DFT results

Crystal	Functional	Remark	Result
Ir(CO)<sub>3</sub> + Br⁻ channel of DEA to gaseous IrBr(CO)<sub>3</sub>	ωB97M-V//ωB97X-D3(BJ)	not checked against measurements	thermodynamic threshold energy at 0 K 0.25 eV
CH<sub>3</sub>N(CH)CH<sub>3</sub> adsorbed on the W(110) surface	r²SCAN+rVV10//rev-vdW-DF2	the same calculation in rev-vdW-DF2 missed its lab check	energy of formation from CH<sub>4</sub>(g), NH<sub>3</sub>(g) and H<sub>2</sub>(g) 1.65 eV